- NiAs-type NbS (No. 194), ε_[11-20] = -2.25%, uniaxial: rMGGAC computed band gap 0.00 eV
- monoclinic Ag2CdSiS2Se2 (No. 5), (001)-plane biaxial strain: +1.6%, cell clamped out of plane: DFT-PBEsol onset of strong absorption (10 per μm) 2.179 eV, reflectance at 589 nm 27.47 %, refractive index at 589 nm 3.141, extinction coefficient at 589 nm 0.419, refractive index at 193 nm 2.119, extinction coefficient at 193 nm 1.778
- tetragonal Rb2GeBr4 (No. 139): DFT-PBEsol computed smallest direct gap 1.038 eV
- BaSr2Mg3O6 (C2), +3% shear strain between [100] and [010]: DFT-HSE06 computed smallest direct gap 4.801 eV, hole mass (harmonic mean over directions) 2.772 m_e, energy relative to the unstrained cell 1.892 meV/atom, shear stress 1.278 GPa